Computed values

HSE06 run on KMo2O4 (P1) finished: calculated least direct gap = 0.99 eV, density = 5.20 g/cm³, energy above competing phases = -11 meV/atom